Compound	Space group	Theory	Computed band-gap energy [eV]
FeLiSe2	Pna2_1, no. 33	HSE06	2.2
N3Sr3V	Cmcm, no. 63	HSE06	1.8